Compound; Case; Theory; Remark; Zinc-67 quadrupolar coupling C_Q [MHz]
non-crystalline In-Zn oxide of metal composition In:Zn = 1:3; "Zn atom (bonded to 4 O; 3.90 Å from the defect) (the higher in coupling of 2 such) at an O vacancy holding one H (charge -1; as H on metal; the missing O was bonded to 1 In and 3 Zn; nearest metals Zn at 1.5 Å, Zn at 2.0 Å, Zn at 2.1 Å, In at 2.1 Å and In at 3.5 Å)"; HSE06 on r²SCAN geometries; "such values missed their lab check; a learned potential made the glass; it may ionize in a larger cell; metals trap two of the electrons, and in HSE06 such forms are almost never as stable as charge +1"; 20.7
amorphous InGaZnO4 of low density (4.75 g/cm³); "Zn atom (bonded to 4 O; 3.00 Å from the defect) at interstitial H (charge -1; as a hydroxyl; nearest metals Ga at 2.4 Å, Zn at 2.5 Å, In at 2.5 Å, Zn at 3.0 Å and In at 3.0 Å)"; LAK on r²SCAN geometries; "such values missed their lab check; a learned potential made the glass; it may ionize in a larger cell; metals trap two of the electrons, and in HSE06 such forms are almost never as stable as charge +1"; 24.0
amorphous Ga-Zn oxide (Ga:Zn = 1:1); "Zn atom (bonded to 4 O; to 5 O without the defect; 3.59 Å from the defect) at an O vacancy holding one H (charge +1; as H on metal; the missing O was bonded to 1 Ga and 3 Zn; nearest metals Zn at 1.7 Å, Zn at 1.8 Å, Zn at 2.6 Å, Ga at 3.2 Å and Ga at 3.2 Å)"; LAK on r²SCAN geometries; "such values missed their lab check; a learned potential made the glass; includes a lasting rearrangement of the glass"; 20.6
amorphous phase of In-Ga-Zn-O with 1:1:4 cation stoichiometry; "Zn atom (bonded to 4 O; 3.60 Å from the defect) at an O vacancy holding one H (charge -1; as H on metal; the missing O was bonded to 4 Zn; nearest metals Zn at 1.1 Å, Zn at 1.6 Å, Zn at 2.2 Å, Zn at 3.2 Å and Zn at 3.3 Å)"; LAK on r²SCAN geometries; "such values missed their lab check; a learned potential made the glass; metals trap two of the electrons, and in HSE06 such forms are almost never as stable as charge +1; includes a lasting rearrangement of the glass; the sign means little, as η is near 1"; 28.3